Relaxed structures from a DFT study of interstitial C in Bi3SbTe6 (R-3m)

They can include metastable forms and reference structures, such as a clean host or a free molecule. Learned potentials proposed many of the starting structures, and made any amorphous part.

A periodic cell (Bi18CSb6Te36, charge +1, atomic moments summing to 0.5 μB), relaxed in r2SCAN+rVV10 with forces of up to 0.10 eV/Å left:
61
Lattice="-4.3691 -2.5225 -10.4233 8.7383 5.045 -10.4233 0 -15.1351 0" pbc="T T T"
Te 4.353 -5.065 -20.818
Te 4.351 2.479 -20.809
Sb 4.238 -7.642 -18.817
Bi 4.387 -0.069 -18.797
Te 4.257 -10.076 -17.1
Te 2.185 -6.335 -17.064
Te 2.142 1.206 -17.097
Te 4.381 -2.582 -17.006
Te -0.008 -4.968 -14.278
Te 6.725 -1.283 -14.255
Te 4.402 2.516 -14.3
Te -0.023 -12.696 -14.194
Te 2.243 -8.77 -14.213
Te 2.099 -1.219 -14.212
Te 4.329 -5.083 -14.129
Te 6.441 -8.802 -14.044
Bi 0.018 -7.473 -12.57
Bi 4.46 -0.024 -12.596
Bi -2.18 -11.351 -12.466
Bi 2.227 -11.359 -12.533
Bi -2.183 -3.772 -12.452
Bi 6.593 -3.787 -12.475
Sb 0.021 0.009 -12.459
Sb 4.324 -7.535 -12.407
Bi 2.144 -3.73 -12.446
Bi 6.548 3.734 -12.44
Te 2.392 1.163 -10.625
Te 4.341 -10.103 -10.459
Te 0.009 -9.966 -10.5
Te -2.186 -13.859 -10.377
Te -2.175 -6.412 -10.36
Te 2.131 -6.253 -10.409
Te 6.491 -6.292 -10.39
Te -0.041 -2.511 -10.388
Te 6.604 1.194 -10.45
Te 4.261 -2.456 -10.335
Bi 0.35 -12.472 -8.79
Bi -2.279 -16.408 -8.355
Bi 6.473 -8.856 -8.383
Bi 2.234 -8.764 -8.395
Sb -0.033 -5.051 -8.381
Bi 4.298 -5.019 -8.358
Bi 2.127 -1.2 -8.398
Sb 4.456 2.531 -8.438
Bi -2.199 -8.889 -8.333
Bi 6.537 -1.27 -8.343
C -0.913 -12.965 -6.976
Te 2.316 -11.37 -6.756
Te 0.018 -7.529 -6.676
Te 2.07 -3.739 -6.665
Te 4.341 0.101 -6.686
Te 4.352 -7.553 -6.591
Te -2.149 -3.823 -6.638
Te -2.416 -11.658 -6.391
Te -0.396 -14.894 -6.348
Te -0.015 -10.116 -3.78
Te 2.161 -6.296 -3.782
Te 2.196 -13.852 -3.715
Te 0.004 -2.59 -3.738
Bi 0.027 -12.587 -1.954
Sb 0.04 -5.084 -2.031

A periodic cell (Bi18CSb6Te36, charge +1, atomic moments summing to 0.6 μB), relaxed in r2SCAN+rVV10 with forces of up to 0.17 eV/Å left:
61
Lattice="-4.3691 -2.5225 -10.4233 8.7383 5.045 -10.4233 0 -15.1351 0" pbc="T T T"
Sb 4.315 -7.542 -18.784
Bi 4.435 0.019 -18.846
Te 4.353 -10.021 -17.099
Te 2.216 -6.321 -17.099
Te 4.199 -2.401 -17.017
Te 2.151 1.013 -17.046
C 2.064 -1.195 -16.245
Te 0.011 -5.051 -14.266
Te 4.405 2.543 -14.262
Te -0.001 -12.681 -14.204
Te 2.268 -8.815 -14.23
Te 6.526 -8.791 -14.246
Te 4.371 -5.106 -14.214
Te 6.643 -1.209 -14.201
Te 2.07 -1.217 -14.07
Bi -2.182 -11.314 -12.532
Bi 2.194 -11.325 -12.469
Bi 6.571 -11.311 -12.514
Bi 0.013 -7.588 -12.507
Sb 4.407 -7.574 -12.513
Bi 2.19 -3.945 -12.454
Bi -2.18 -3.803 -12.491
Bi 6.593 -3.792 -12.47
Bi 4.511 0.095 -12.451
Sb -0.149 -15.026 -12.381
Te -0.006 -10.081 -10.464
Te 4.38 -10.073 -10.459
Te -2.142 -6.314 -10.475
Te 2.196 -6.339 -10.465
Te 6.571 1.272 -10.48
Te 2.197 -13.862 -10.423
Te -2.221 -13.835 -10.443
Te 6.551 -6.314 -10.436
Te 0.031 -2.503 -10.384
Te 4.365 -2.519 -10.444
Sb 4.352 -12.6 -8.49
Bi 2.107 -1.289 -8.478
Bi 6.558 -1.269 -8.458
Bi -2.197 -16.378 -8.383
Bi -0.022 -12.614 -8.379
Bi 2.172 -8.875 -8.362
Bi 6.549 -8.833 -8.366
Sb -0.003 -5.07 -8.403
Bi 4.351 -5.07 -8.387
Bi -2.245 -8.788 -8.331
Te -2.259 -11.36 -6.67
Te 2.244 -11.397 -6.686
Te -0.012 -7.513 -6.669
Te -2.11 -3.809 -6.674
Te 2.121 -3.801 -6.703
Te 4.365 -7.592 -6.625
Te 0.009 0.003 -6.638
Te 4.588 0.214 -6.579
Te 0 -10.062 -3.868
Te 2.144 -6.262 -3.83
Te 0.028 -2.565 -3.789
Te 2.24 -13.823 -3.747
Bi -0.021 -12.574 -2.077
Sb 0.056 -5.049 -2.073
Te 0.023 -15.094 -0.049
Te 0.013 -7.555 -0.047

A periodic cell (Bi18CSb6Te36, charge +1, atomic moments summing to 1.8 μB), relaxed in r2SCAN+rVV10:
61
Lattice="-4.3691 -2.5225 -10.4233 8.7383 5.045 -10.4233 0 -15.1351 0" pbc="T T T"
Te 4.374 2.486 -20.798
Sb 4.248 -7.643 -18.804
Bi 4.38 -0.065 -18.786
Te 4.246 -10.077 -17.098
Te 2.201 -6.339 -17.063
Te 2.133 1.213 -17.089
Te 4.412 -2.594 -17.033
Te 0 -4.922 -14.33
Te 6.73 -1.28 -14.27
Te 4.417 2.524 -14.313
Te -0.011 -12.678 -14.221
Te 2.25 -8.746 -14.233
Te 2.108 -1.201 -14.207
Te 4.345 -5.106 -14.146
Te 6.423 -8.813 -14.032
Bi 2.237 -11.33 -12.576
Bi -0.004 -7.509 -12.55
Bi 4.424 -0.011 -12.576
Sb 0.027 -15.094 -12.46
Bi -2.153 -11.343 -12.473
Bi 6.599 -3.787 -12.494
Bi -2.16 -3.747 -12.494
Bi 2.124 -3.742 -12.485
Sb 4.3 -7.523 -12.401
Bi 6.543 3.725 -12.433
Te 0.041 -9.936 -10.595
Te 2.368 1.211 -10.624
Te -2.18 -13.857 -10.392
Te 4.333 -10.106 -10.445
Te 6.502 -6.272 -10.383
Te 2.126 -6.245 -10.404
Te -0.031 -2.509 -10.406
Te 8.73 -2.538 -10.416
Te 6.588 1.197 -10.434
Te -2.176 -6.416 -10.348
Te 4.257 -2.441 -10.337
Bi 0.305 -12.498 -8.707
Bi -2.144 -8.854 -8.394
Bi 6.47 -8.86 -8.389
Bi 2.217 -8.782 -8.388
Sb -0.01 -5.04 -8.388
Bi 4.296 -5.016 -8.356
Bi 6.551 -1.268 -8.355
Bi 2.15 -1.168 -8.414
Sb 4.442 2.528 -8.419
Bi -2.272 -16.415 -8.339
C -0.977 -13.137 -6.934
Te 2.306 -11.373 -6.737
Te 0.015 -7.521 -6.664
Te 2.074 -3.713 -6.679
Te 4.35 0.097 -6.672
Te 4.334 -7.555 -6.592
Te -2.149 -3.819 -6.638
Te -2.373 -11.726 -6.341
Te -0.456 -14.996 -6.167
Te -0.006 -10.112 -3.785
Te 2.153 -6.29 -3.795
Te 2.204 -13.831 -3.725
Te -0.005 -2.588 -3.725
Bi 0.03 -12.579 -1.959
Sb 0.019 -5.106 -2.037

A periodic cell (Bi18CSb6Te36), relaxed in r2SCAN+rVV10:
61
Lattice="-4.3691 -2.5225 -10.4233 8.7383 5.045 -10.4233 0 -15.1351 0" pbc="T T T"
Sb 4.273 -7.559 -18.807
Bi 4.392 -0.038 -18.804
Te 4.333 -10.065 -17.162
Te 2.057 1.097 -17.236
Te 2.144 -6.274 -17.116
Te 4.256 -2.549 -17.07
Te 4.364 -12.607 -14.33
Te 2.222 -8.788 -14.282
Te 4.346 -5.1 -14.257
Te -0.05 -12.739 -14.216
Te 6.467 -8.768 -14.238
Te -0.051 -5.087 -14.228
Te 2.148 -1.294 -14.153
Te 6.614 -1.232 -14.242
Bi 2.181 -11.332 -12.593
Bi 6.571 -3.782 -12.563
Bi -2.207 -11.358 -12.491
Bi 6.536 -11.322 -12.548
Bi 0.008 -7.598 -12.508
Sb 4.336 -7.584 -12.495
Bi 2.16 -3.884 -12.474
Bi 4.445 0.062 -12.498
Sb -0.072 -15.158 -12.413
Bi -2.204 -3.841 -12.402
Te 2.114 -13.889 -10.575
Te 4.346 -10.078 -10.571
Te 6.622 1.242 -10.576
Te 4.338 -2.563 -10.513
Te 8.69 -2.529 -10.47
Te -2.231 -13.882 -10.438
Te -0.031 -10.129 -10.424
Te 8.7 -10.105 -10.429
Te -2.167 -6.369 -10.424
Te 2.166 -6.387 -10.416
Te 6.458 -6.293 -10.42
Te 0.025 -2.541 -10.422
Sb 4.391 2.242 -8.634
Bi 2.414 -1.131 -8.475
Bi -0.043 -12.639 -8.372
Bi -2.26 -8.869 -8.403
Bi 2.14 -8.939 -8.384
Bi 6.474 -8.888 -8.438
Sb 0.008 -5.073 -8.406
Bi -2.142 -1.267 -8.414
Bi 6.32 -1.137 -8.441
Bi 4.284 -5.091 -8.334
C 4.38 0.162 -7.719
Te 2.324 -11.556 -6.774
Te -2.283 -11.421 -6.672
Te -0.023 -7.552 -6.684
Te -2.121 -3.83 -6.688
Te 2.131 -3.756 -6.69
Te 0.069 -0.033 -6.659
Te 4.324 -7.629 -6.62
Te 4.238 0.481 -5.651
Te 0 -10.117 -3.852
Te 2.157 -6.316 -3.847
Te 0.018 -2.608 -3.804
Te 2.01 -13.872 -3.625
Sb 0.069 -5.091 -2.119
Bi -0.166 -12.548 -1.952

A periodic cell (Bi18CSb6Te36, charge -1, atomic moments summing to 0.6 μB), relaxed in r2SCAN+rVV10 with forces of up to 0.20 eV/Å left:
61
Lattice="-4.3691 -2.5225 -10.4233 8.7383 5.045 -10.4233 0 -15.1351 0" pbc="T T T"
Te 4.362 -5.052 -20.821
Sb 4.348 -7.57 -18.772
Bi 4.434 0.024 -18.725
Te 2.142 -13.859 -17.119
Te 4.432 -10.046 -17.115
Te 2.294 -6.323 -17.033
Te 4.35 -2.52 -17.02
Te 6.665 -8.88 -14.272
Te 4.45 -5.074 -14.292
Te -0.015 -5.019 -14.316
Te 4.362 -12.575 -14.178
Te 2.267 -8.823 -14.236
Te 6.566 -1.197 -14.16
Te 2.13 -1.042 -14.25
Te -0.001 -12.7 -14.098
Bi -0.141 -7.623 -12.647
Sb 4.524 -7.595 -12.588
Bi 2.238 -3.622 -12.645
Bi 6.591 -3.776 -12.507
Bi -2.158 -11.377 -12.412
Bi 2.212 -11.319 -12.442
Bi 6.545 -11.338 -12.406
Bi -2.14 -3.81 -12.45
Sb 0.006 -0.01 -12.351
Bi 4.39 0.037 -12.423
Te 2.205 -6.303 -11.114
Te -2.141 -6.349 -10.456
Te -2.165 -13.884 -10.417
Te 2.194 -13.86 -10.388
Te 0.024 -10.007 -10.402
Te 4.343 -9.968 -10.415
Te 6.513 -6.299 -10.437
Te 0.094 -2.595 -10.436
Te 4.362 -2.593 -10.443
Te -4.34 -2.534 -10.392
Te 6.578 1.262 -10.419
C 2.186 -6.291 -9.02
Bi 0.043 -12.612 -8.359
Sb 4.342 -12.561 -8.374
Bi -2.216 -8.844 -8.385
Bi 6.572 -8.807 -8.406
Bi 2.201 -1.268 -8.416
Bi 2.2 -8.589 -8.259
Sb 0.361 -5.243 -8.283
Bi 4.202 -5.212 -8.27
Bi -2.126 -1.346 -8.331
Bi 6.559 -1.281 -8.349
Te -2.224 -11.399 -6.662
Te 4.383 0.114 -6.706
Te 2.256 -11.427 -6.618
Te -2.209 -3.777 -6.555
Te 0.058 -0.022 -6.634
Te -0.067 -7.566 -6.501
Te 2.191 -3.755 -6.501
Te 4.452 -7.617 -6.45
Te 0.047 -10.134 -3.788
Te 1.993 -6.362 -3.849
Te -0.027 -2.585 -3.684
Te 2.284 1.268 -3.697
Bi 0.032 -12.626 -2.016
Sb 0.004 -5.019 -1.952

A periodic cell (Bi18CSb6Te36, charge -2), relaxed in r2SCAN+rVV10:
61
Lattice="-4.3691 -2.5225 -10.4233 8.7383 5.045 -10.4233 0 -15.1351 0" pbc="T T T"
Te 4.362 -12.607 -20.808
Sb 4.288 -7.555 -18.771
Bi 4.396 0.033 -18.734
Te 2.106 -13.837 -17.125
Te 4.391 -10.029 -17.119
Te 2.25 -6.314 -17.035
Te 4.31 -2.504 -17.025
Te 6.644 -8.866 -14.262
Te 2.241 -8.83 -14.254
Te 4.429 -5.055 -14.286
Te -0.043 -4.996 -14.325
Te 2.11 -1.009 -14.254
Te 4.338 -12.555 -14.166
Te -0.041 -12.696 -14.093
Te 6.538 -1.176 -14.141
Bi 2.207 -3.62 -12.662
Bi -0.11 -7.598 -12.636
Sb 4.503 -7.589 -12.593
Bi 6.55 -3.762 -12.481
Bi -2.202 -11.348 -12.417
Bi 2.181 -11.309 -12.438
Bi 6.504 -11.327 -12.382
Bi -2.168 -3.785 -12.441
Bi 4.35 0.048 -12.409
Sb -0.025 -15.129 -12.35
Te 2.214 -6.271 -11.132
Te -2.187 -13.872 -10.41
Te 2.16 -13.85 -10.379
Te -0.014 -10 -10.41
Te 4.303 -9.952 -10.418
Te -2.139 -6.329 -10.432
Te 6.475 -6.285 -10.447
Te 0.071 -2.609 -10.414
Te 4.321 -2.555 -10.439
Te 8.693 -2.512 -10.397
Te 6.545 1.283 -10.415
C 2.062 -6.29 -9.028
Sb 4.296 -12.546 -8.353
Bi -2.263 -8.831 -8.381
Bi 6.504 -8.782 -8.394
Bi 2.158 -1.259 -8.393
Bi 6.507 -1.292 -8.351
Bi 0.015 -12.589 -8.341
Bi 2.086 -8.538 -8.281
Sb 0.257 -5.249 -8.311
Bi 4.042 -5.199 -8.287
Bi -2.166 -1.331 -8.337
Te -2.26 -11.393 -6.669
Te 4.357 0.126 -6.693
Te 2.217 -11.437 -6.596
Te 0.014 -0.007 -6.629
Te -0.146 -7.567 -6.481
Te 4.378 -7.593 -6.467
Te -2.265 -3.752 -6.545
Te 2.115 -3.734 -6.489
Te 0.002 -10.12 -3.772
Te 1.963 -6.342 -3.841
Te -0.06 -2.558 -3.674
Te 2.249 1.287 -3.676
Bi -0.006 -12.595 -1.982
Sb -0.025 -5.007 -1.963

A periodic cell (Bi18CSb6Te36, charge -1, atomic moments summing to 0.6 μB), relaxed in r2SCAN+rVV10 with forces of up to 0.12 eV/Å left:
61
Lattice="-4.3691 -2.5225 -10.4233 8.7383 5.045 -10.4233 0 -15.1351 0" pbc="T T T"
Te 4.36 -12.607 -20.81
Sb 4.292 -7.564 -18.77
Bi 4.382 0.019 -18.763
Te 2.119 -13.836 -17.124
Te 4.378 -10.033 -17.111
Te 2.24 -6.314 -17.037
Te 4.317 -2.504 -17.017
Te 2.238 -8.836 -14.253
Te 4.424 -5.051 -14.288
Te -0.037 -5.007 -14.309
Te 2.107 -1.02 -14.261
Te 4.351 -12.555 -14.184
Te 6.62 -8.855 -14.243
Te -0.041 -12.697 -14.101
Te 6.553 -1.173 -14.127
Bi 2.218 -3.615 -12.656
Bi -0.122 -7.626 -12.64
Sb 4.508 -7.595 -12.601
Bi 6.553 -3.77 -12.481
Sb -0.021 -15.13 -12.37
Bi -2.211 -11.352 -12.417
Bi 2.176 -11.306 -12.445
Bi 6.508 -11.336 -12.382
Bi -2.162 -3.786 -12.441
Bi 4.346 0.053 -12.423
Te 2.191 -6.278 -11.111
Te -2.193 -13.869 -10.403
Te 2.157 -13.85 -10.382
Te -0.017 -10.014 -10.415
Te 4.305 -9.956 -10.429
Te -2.114 -6.325 -10.413
Te 6.455 -6.281 -10.446
Te 0.069 -2.633 -10.402
Te 4.319 -2.552 -10.437
Te 8.694 -2.514 -10.395
Te 6.546 1.272 -10.428
C 2.052 -6.257 -9.025
Sb 4.304 -12.548 -8.358
Bi -2.267 -8.836 -8.375
Bi 6.503 -8.789 -8.404
Bi -2.168 -1.308 -8.351
Bi 2.166 -1.24 -8.394
Bi 0.014 -12.589 -8.336
Bi 2.08 -8.544 -8.273
Sb 0.239 -5.212 -8.26
Bi 4.059 -5.149 -8.271
Bi 6.514 -1.29 -8.346
Te -2.271 -11.399 -6.669
Te 4.356 0.125 -6.69
Te 2.227 -11.417 -6.606
Te -2.211 -3.782 -6.594
Te 0.007 -0.005 -6.621
Te -0.14 -7.573 -6.474
Te 4.369 -7.589 -6.483
Te 2.113 -3.714 -6.476
Te -0.003 -10.122 -3.778
Te 1.966 -6.355 -3.844
Te -0.056 -2.563 -3.676
Te 2.234 1.286 -3.683
Bi 0.003 -12.592 -1.975
Sb -0.018 -5.006 -1.961

A periodic cell (Bi18CSb6Te36, charge +4), relaxed in r2SCAN+rVV10 with forces of up to 0.12 eV/Å left:
61
Lattice="-4.3691 -2.5225 -10.4233 8.7383 5.045 -10.4233 0 -15.1351 0" pbc="T T T"
Te 4.363 2.49 -20.796
Sb 4.347 -7.592 -18.659
Bi 4.365 0.059 -18.632
Te 4.361 -9.983 -17.083
Te 2.121 -13.848 -17.01
Te 2.181 -6.371 -17.011
Te 4.405 -2.498 -16.799
Te 6.19 -1.468 -14.694
Te 4.335 -12.598 -14.201
Te 4.338 -5.2 -14.152
Te 0.004 -5.043 -14.206
Te 2.036 -1.209 -14.152
Te -0.044 -12.687 -14.11
Te 2.231 -8.792 -14.111
Te 6.466 -8.822 -14.113
Bi 6.491 -3.852 -12.566
Bi 4.276 -0.016 -12.567
Bi 2.144 -3.803 -12.491
Bi -2.187 -11.381 -12.429
Bi 2.165 -11.362 -12.413
Bi 6.528 -11.334 -12.437
Bi 0.05 -7.562 -12.425
Bi -2.156 -3.739 -12.428
Sb -0.032 -15.118 -12.338
Sb 4.364 -7.602 -12.341
Te -2.491 -6.482 -10.482
Te 6.902 1.069 -10.487
Te -2.208 -13.843 -10.39
Te -0.029 -10.08 -10.377
Te 4.388 -10.126 -10.394
Te 2.16 -6.299 -10.394
Te 6.562 -6.246 -10.416
Te -0.009 -2.544 -10.395
Te 2.243 1.242 -10.417
Te 4.383 -2.514 -10.333
Bi -2.171 -16.371 -8.392
Bi -0.017 -12.631 -8.404
Bi 2.217 -8.832 -8.402
Bi 6.527 -8.832 -8.404
Bi 4.352 -5.122 -8.376
Bi 2.108 -1.243 -8.374
Bi 6.347 -1.376 -8.323
Sb 4.337 -12.614 -8.242
Bi -2.138 -8.859 -8.208
Sb 0.008 -5.04 -8.247
Te 2.274 -11.409 -6.664
Te 2.1 -3.837 -6.657
Te -0.026 -15.107 -6.608
Te -2.195 -11.418 -6.585
Te 4.377 -7.606 -6.611
Te 0.074 -7.535 -6.616
Te -2.122 -3.742 -6.607
Te 4.305 0.035 -6.589
Te -0.007 -10.124 -3.776
Te 2.232 -6.309 -3.842
Te 0.02 -2.479 -3.845
Te 2.24 1.29 -3.69
Sb -0.143 -5.127 -2.881
Bi -0.02 -12.624 -1.992
C 0.032 -5.023 -0.671
Te 0.001 -7.163 -0.063

A periodic cell (Bi36CSb12Te72, charge +4), relaxed in r2SCAN+rVV10:
121
Lattice="-4.3691 -12.6126 10.4233 -13.1074 2.5225 10.4233 -13.1074 -2.5225 -10.4233" pbc="T T T"
Te -15.37 -3.828 -6.721
Te -15.322 -6.255 -3.788
Te -17.484 -2.585 -3.795
Te -13.133 -2.501 -3.816
Te -8.727 -2.616 -3.738
Bi -15.299 -8.798 -2.081
Sb -17.474 -5.066 -2.118
Bi -13.019 -5.043 -2.112
Bi -19.681 -1.258 -2.082
Bi -15.334 -1.244 -2.088
Bi -11.11 -1.166 -1.956
Bi -6.342 -1.165 -1.953
Sb -8.72 -5.237 -1.917
Te -19.643 -11.342 -0.017
Te -15.282 -11.34 0.011
Te -17.447 -7.569 -0.013
Te -13.096 -7.543 -0.022
Te -24.014 -3.787 -0.005
Te -19.656 -3.788 -0.007
Te -15.261 -3.781 0.012
Te -10.916 -3.796 -0.013
Te -6.549 -3.802 -0.022
Te -21.836 -0.003 -0.018
Te -8.736 -0.014 -0.027
Sb -21.847 -2.676 1.776
Bi -26.406 -2.635 1.86
Bi -17.281 -2.638 1.868
Bi -15.247 -13.722 1.952
Bi -21.837 -10.091 2.023
Sb -17.483 -10.038 2.003
Bi -13.092 -10.011 2.035
Bi -24.049 -6.346 2.031
Bi -19.634 -6.332 2.03
Bi -15.274 -6.328 2.048
Bi -8.719 -2.528 2.032
Bi -19.607 -13.812 2.083
Bi -10.904 -6.269 2.065
Bi -6.54 -6.285 2.057
Sb -13.031 -2.53 2.069
Sb -4.418 -2.528 2.058
Te -17.454 -12.525 3.743
Te -24.095 -8.883 3.741
Te -19.611 -8.863 3.749
Te -21.849 -5.019 3.683
Te -15.229 -1.316 3.724
Te -21.849 -12.606 3.798
Te -13.116 -12.521 3.769
Te -15.358 -8.856 3.754
Te -6.59 -8.858 3.767
Te -10.866 -8.843 3.779
Te -26.234 -5.044 3.769
Te -17.456 -5.022 3.774
Te -13.103 -4.987 3.769
Te -8.732 -5.037 3.813
Te -4.378 -4.994 3.756
Te -10.946 -1.291 3.755
Te -6.525 -1.287 3.754
Te -23.687 -1.265 3.884
Te -20.001 -1.264 3.882
C -21.845 -0.823 4.751
Te -24.075 -11.317 6.641
Te -19.6 -11.305 6.646
Te -6.577 -11.305 6.644
Te -21.835 -7.58 6.587
Te -13.1 -7.57 6.605
Te -8.711 -7.604 6.648
Te -4.342 -7.559 6.594
Te -23.919 -3.779 6.642
Te -10.964 -3.763 6.634
Te -6.477 -3.752 6.637
Te -13.068 -0.059 6.626
Te -17.426 0.011 6.616
Te -8.724 0.008 6.575
Te -15.367 -11.304 6.679
Te -10.828 -11.296 6.679
Te -26.208 -7.64 6.661
Te -17.463 -7.623 6.653
Te -19.731 -3.801 6.66
Te -15.223 -3.757 6.655
Bi -24.035 -6.355 8.338
Bi -17.55 -2.561 8.316
Sb -13.113 -2.566 8.308
Bi -8.739 -2.53 8.317
Bi -15.242 1.271 8.33
Bi -10.908 1.26 8.333
Sb -26.217 -10.13 8.364
Bi -21.841 -10.107 8.359
Sb -17.487 -10.062 8.396
Bi -13.107 -10.084 8.378
Bi -4.369 -10.077 8.352
Sb -8.718 -10.044 8.375
Bi -19.65 -6.403 8.383
Bi -15.275 -6.335 8.387
Bi -10.93 -6.331 8.368
Bi -6.534 -6.321 8.372
Te -30.554 -12.6 10.42
Te -21.864 -12.595 10.426
Te -17.499 -12.604 10.391
Te -8.706 -12.604 10.381
Te -24.012 -8.813 10.444
Te -19.671 -8.832 10.422
Te -15.297 -8.835 10.409
Te -10.913 -8.828 10.406
Te -21.845 -5.047 10.405
Te -17.477 -5.043 10.413
Te -13.112 -5.046 10.4
Te -8.725 -5.039 10.402
Te -15.298 -1.267 10.447
Bi -24.096 -11.224 12.391
Sb -13.097 -7.562 12.428
Bi -19.687 -11.326 12.526
Bi -15.273 -11.333 12.461
Bi -10.914 -11.326 12.459
Sb -21.818 -7.563 12.539
Bi -17.468 -7.587 12.455
Bi -15.288 -3.839 12.474
Te -17.472 -10.095 14.229
Te -21.878 -10.024 14.197
Te -13.108 -10.029 14.16
Te -15.24 -6.372 14.177
Te -15.211 -8.787 17.068

A periodic cell (Bi18CSb6Te36, charge +3, atomic moments summing to 0.6 μB), relaxed in r2SCAN+rVV10 with forces of up to 0.19 eV/Å left:
61
Lattice="-4.3691 -2.5225 -10.4233 8.7383 5.045 -10.4233 0 -15.1351 0" pbc="T T T"
Te 4.36 -5.072 -20.8
Sb 4.4 -7.344 -19.02
Bi 4.27 -0.016 -18.859
Te 2.065 -13.94 -17.138
Te 2.287 -6.32 -17.114
Te 4.45 -10.418 -16.96
Te 4.333 -2.495 -17.007
C 4.857 2.805 -16.139
Te -0.022 -5.038 -14.3
Te -0.026 -12.667 -14.215
Te 2.22 -8.783 -14.202
Te 6.518 -8.822 -14.21
Te 4.384 -5.131 -14.244
Te 2.129 -1.254 -14.213
Te 6.61 -1.246 -14.201
Te 4.35 -12.621 -14.12
Bi -2.212 -11.324 -12.57
Sb 4.461 -7.599 -12.554
Bi 2.198 -3.819 -12.574
Sb 0.027 -15.118 -12.498
Bi -0.023 -7.521 -12.515
Bi -2.127 -3.757 -12.504
Bi 6.584 -3.823 -12.526
Bi 2.002 -11.231 -12.399
Bi 4.381 -0.213 -12.393
Bi 6.632 3.826 -12.4
Te 2.171 -13.88 -10.491
Te -2.181 -13.836 -10.472
Te -0.048 -10.056 -10.468
Te -2.203 -6.304 -10.453
Te 6.543 -6.318 -10.456
Te 4.38 -2.576 -10.46
Te 0.038 -2.537 -10.472
Te 4.347 -10.091 -10.438
Te 2.156 -6.298 -10.374
Te 6.54 1.244 -10.436
Sb 0.206 -5.124 -8.602
Bi -2.075 -1.197 -8.572
Bi 0.023 -12.612 -8.401
Bi 6.483 -8.897 -8.438
Bi 2.204 -1.237 -8.411
Sb 4.334 2.504 -8.441
Bi 2.186 -8.88 -8.335
Bi -2.212 -8.723 -8.309
Bi 4.44 -5.119 -8.306
Bi 6.516 -1.225 -8.327
Te 0.013 -15.126 -6.67
Te -2.247 -11.365 -6.735
Te 2.237 -11.413 -6.66
Te 0.036 -7.471 -6.692
Te 2.139 -3.823 -6.739
Te 4.344 0.082 -6.657
Te 4.371 -7.615 -6.587
Te -2.433 -3.549 -6.535
Te -0.004 -10.112 -3.884
Te 2.238 -13.841 -3.798
Te 2.119 -6.249 -3.816
Te -0.012 -2.555 -3.79
Bi 0.046 -12.572 -2.079
Sb 0.021 -4.949 -2.13
Te -0.003 -15.133 -0.016

A periodic cell (Bi18CSb6Te36, charge +1, atomic moments summing to 0.6 μB), relaxed in r2SCAN+rVV10:
61
Lattice="-4.3691 -2.5225 -10.4233 8.7383 5.045 -10.4233 0 -15.1351 0" pbc="T T T"
Sb 4.347 -7.553 -18.807
Bi 4.343 0.013 -18.74
Te 4.386 -9.998 -17.103
Te 2.177 -6.361 -17.102
Te 2.13 -13.89 -17.04
Te 4.35 -2.515 -16.998
Te 6.641 -8.889 -14.277
Te 0.003 -5.028 -14.255
Te 2.238 -8.814 -14.214
Te 4.398 -5.118 -14.24
Te 2.155 -1.206 -14.162
Te 6.612 -1.21 -14.188
Te -0.001 -12.686 -14.137
Te 4.341 -12.574 -14.133
Bi -2.193 -11.34 -12.452
Bi 0.024 -7.557 -12.543
Sb 4.421 -7.581 -12.547
Bi 2.235 -3.808 -12.485
Bi 6.565 -3.782 -12.479
Bi 2.172 -11.324 -12.415
Bi 6.586 -11.307 -12.422
Bi -2.117 -3.772 -12.42
Sb 0.039 0 -12.435
Bi 4.37 0.039 -12.433
Te 2.436 -6.449 -10.67
Te -4.343 -17.629 -10.391
Te 2.199 -13.85 -10.387
Te -2.209 -13.844 -10.4
Te -0.031 -10.051 -10.421
Te 4.396 -10.094 -10.406
Te -2.237 -6.308 -10.394
Te 6.524 -6.287 -10.375
Te 0.038 -2.574 -10.41
Te 4.365 -2.516 -10.416
Te 8.71 -2.525 -10.433
Te 6.606 1.301 -10.331
Sb 0.082 -5.362 -8.79
Bi 4.403 -5.126 -8.483
Bi -2.17 -16.289 -8.384
Bi -0.017 -12.574 -8.376
Bi 2.199 -8.895 -8.369
Bi 6.539 -8.846 -8.359
Bi 6.536 -1.257 -8.356
Bi 2.142 -1.203 -8.376
Sb 4.379 2.529 -8.396
Bi -2.236 -8.883 -8.336
C -0.282 -4.101 -7.134
Te -0.004 -7.567 -6.73
Te 4.363 0.07 -6.656
Te 0.031 -15.063 -6.624
Te -2.255 -11.397 -6.621
Te 2.245 -11.376 -6.645
Te 4.354 -7.564 -6.629
Te 1.688 -3.688 -6.492
Te -2.125 -3.521 -6.359
Te -0.002 -10.08 -3.813
Te 2.107 -6.284 -3.782
Te 0.017 -2.56 -3.661
Te 2.291 1.289 -3.746
Bi 0.046 -12.634 -2.124
Sb -0.004 -5.075 -2.052
